[HSE06 hybrid DFT] SnRe2O9 in No. 15: computed band gap = 4.39 eV
[HSE06 hybrid DFT] WSI4 in I4: computed band gap = 1.25 eV